DFT results

## Hf5N8Sc3 [R-3m], Os at infinite dilution
r2SCAN results
osmium heat of solution: 3.31 eV
Os solution enthalpy at saturation: 3.31 eV
change in crystal volume on incorporating a single osmium impurity: -3.9 Å^3

## MoN6Ti5 [C2/m], Os at infinite dilution
r2SCAN results
osmium heat of solution: 2.85 eV
Os solution enthalpy at saturation: 2.92 eV
change in crystal volume on incorporating a single osmium impurity: 0.1 Å^3